Simulation summary

NaP in P2<sub>1</sub>2<sub>1</sub>2<sub>1</sub>, As<sub>P</sub> center, Wyckoff position 4a at (0.15, 0.18, 0.12), chemical potentials most favourable to the defect
functional: r2SCAN with HSE06 band edges
formation energy with Fermi level at valence band top (charge +2): 1.01 eV
formation energy with Fermi level at valence band top (charge 0): 0.03 eV
formation energy with Fermi level at valence band top (charge -1): 1.94 eV
formation energy with Fermi level at valence band top (charge -2): 3.84 eV

Ge<sub>5</sub>Si<sub>11</sub> in P1, C<sub>Ge</sub> center, Wyckoff position 1a at (0, 0, 0), chemical potentials most favourable to the defect
functional: r2SCAN with HSE06 band edges
formation energy with Fermi level at valence band top (charge 0): 2.29 eV